Calculated properties

B3LYP-D4/C-PCM predicts that the first reaction intermediate in the H₃O⁺-assisted hydrolytic scission of the Si–O linkage of Si(OSiH₃)F₂–OSiH₃ (modelling SiO₂) in water (6 further explicit waters, etchant at 1 mol/L, associative path; at this point: adduct) has a r(Si–O_leaving) of 1.638 Å.
LAK ΔSCF on r²SCAN geometries predicts that a Zn atom (neighbours O at 1.87, 1.89 and 1.90 Å; nearest metal Zn at 2.78 Å; 2.33 Å from the defect) at an O vacancy (charge +2; the missing O was bonded to 1 In, 1 Ga and 2 Zn; nearest metals Ga at 1.9 Å, Zn at 2.3 Å, Zn at 2.3 Å, In at 2.8 Å and Zn at 3.4 Å) in a-In–Ga–Zn–O with cation ratio In:Ga:Zn = 1:3:2 (remark: not checked against measurements; a learned potential made the glass; without the cell's charged background, about 0.2 eV higher per unit of positive charge) has a Zn 2p chemical shift in binding energy, referenced to the average of all Zn sites in the defect-free film of 0.61 eV.
binary-encounter-Bethe (BEB) theory on G0W0 levels//ωB97X-D3(BJ) gives gaseous SiF2(NEtMe) (name: (ethylmethylamido)difluorosilicon) (remark: this method missed its lab check) a total electron-impact ionization cross section at the peak of 15.6 Å².
HSE06 hybrid DFT gives B on Si's site next to Te on Si's site in diamond cubic Si [Fd-3m] (charge 0, spin 1/2, about Cs symmetry, nucleus: Si with 3 Si at 2.33 to 2.34 Å and 1 Te at 2.66 Å, with the most spin, mean of 2 alike) (remark: the cell is far too small for this state; sensitive to the k-mesh) a ∫(ρ↑ − ρ↓) dV over the atom's Voronoi cell of 0.083 electrons, a PAW-sphere s spin population of the atom of 0.002 electrons, a p contribution to the site's PAW-sphere spin magnetisation of 0.026 electrons and a d contribution to the site's PAW-sphere spin magnetisation of 0.001 electrons.
rev-vdW-DF2 gives scission of surface-bound CH₃OH into surface-bound CH₃ and OH on Mo(110) predosed with Cl to 8.9 atoms/nm² (surface cell area 1.12 nm²) (remark: the layer rearranges into a higher form than its reference, and a lower one may exist) a C-O separation at the saddle point for the dissociating bond of 2.15 Å, a ν‡ (magnitude of the imaginary frequency, fixed slab) of 380 cm^-1, a q_ads(TS), net Bader charge of -0.34 e and a ΔZPE‡ (forward) of -0.11 eV.
ωB97X-D3(BJ) gives the gas-phase elimination of Hacac (enol acetylacetone) from Rh(acac)(cod) + H₂O₂, forming Rh(OOH)(cod) (Hacac: acetylacetone (enol), acac: acetylacetonate, cod: 1,5-cyclooctadiene) a reacting Rh-O bond length in reactant 1 of 2.05 Å, a MBO of the reacting Rh–O bond in reactant 1 of 0.70, a Hirshfeld charge q_Rh in reactant 1 of 0.34 e, a length of the reacting H–O bond in the second reactant of 0.97 Å and a H-O Mayer BO (reacting bond, reactant 2) of 0.98.
HSE06 on r²SCAN geometries gives MgZnO₂:Ce (space group Pmc2₁) with Ce substituting 12.5% of Zn, [Ce_Zn] = 2.6×10²¹ cm⁻³ (ordered alloy, neutral dopants in a periodic supercell, undoped r2SCAN lattice parameters, without SOC) (remark: not checked against measurements) an EF relative to the CB edge of 1.541 eV.
r2SCAN meta-GGA gives the Pᵢ defect in ZrSi₂ [#63] (non-ground-state site, P occupying an Si site and displacing that Si, CN 3 Si / 4 Zr, host Si off lattice sites, d = 0.36 Å to nearest ideal Si site) (remark: not checked against measurements) a site energy relative to the r2SCAN minimum, P surrounded by 3 Si and 4 Zr with displaced host Si, ZPE-uncorrected of 0.08 eV.
r²SCAN+rVV10 predicts that the Ruddlesden–Popper (RP) compound Sr₃Ti₂O₇ ((001) film clamped to the lattice of SrRuO3, space group I4/mmm, the ideal Ruddlesden-Popper cell's axes a ≤ b) (remark: this method missed its lab check; r2SCAN+rVV10 missed a lab check of how strain shifts anatase's soft mode) has a relative contribution of the soft mode to the lattice dielectric constant along a of 0.79 and a soft-mode fraction of the ionic dielectric constant along b of 0.79.
TASK on r²SCAN geometries predicts that Si₃Ge (space group P-4m2) in which Be replaces 6.25% of the Ge atoms (7.5×10²⁰ cm⁻³) (ordered alloy, neutral dopants in a periodic supercell, undoped r2SCAN lattice parameters, without SOC) (remark: not checked against measurements) has an EV(doped) − EV(undoped) with the host cores aligned of 0.207 eV, a band-unfolding weight of the VBM state of 95 %, a Be character of the VBM of 3.5 %, an EC(doped) − EC(undoped) with the host cores aligned of 0.127 eV, a band-unfolding weight of the CBM state of 94 % and a fraction of the conduction band edge state on beryllium of 0.7 %.
r²SCAN ΔSCF predicts that an O atom (bonded to 1 Al at 1.78 Å, 1 Hf at 2.10 Å and 1 Zr at 2.22 Å; bonded to the added Al; 3.7 Å into the orthorhombic Hf0.5Zr0.5O2 from the electrode's outer plane that the polarization points away from) at Al on Zr's site (3.1 Å into the orthorhombic Hf0.5Zr0.5O2 from the electrode's outer plane that the polarization points away from) in a stack of TiN(111)/o-Hf₀.₅Zr₀.₅O₂/TiN(111) capacitor with 5.6 excess O atoms/nm² (remark: atoms' shifts narrowly missed their lab check; one small model of the interface; the oxide has a head-to-head domain wall; the shift's zero is unsure by a few tenths of an eV) has an oxygen 1s binding-energy shift relative to the mean line of defect-free orthorhombic Hf₀.₅Zr₀.₅O₂ atoms 3 to 5.5 Å from the metal of -0.35 eV.
harmonic transition-state theory on r²SCAN+rVV10//rev-vdW-DF2 gives the reaction N2H4* → 2 NH2* on Ru(0001) precovered with 3.1 Me-amd per nm² (1.59 nm² cell, Me-amd: N,N'-dimethylacetamidinate) (remark: the same calculation in rev-vdW-DF2 missed its lab check on clean surfaces' barriers; any barrier to entering the layer is left out) a log10 of the reactive sticking coefficient at 300 °C, neglecting site blocking by the layer of -1.5.